Computed values

Crystal & Symmetry & Method & E_form [eV/atom] \\
\hline
La₄TaN₅ & I4, no. 79 & r2SCAN meta-GGA & -1.50 \\
La2Ni4ZnSb3 & P-4m2 & r2SCAN meta-GGA & -0.70 \\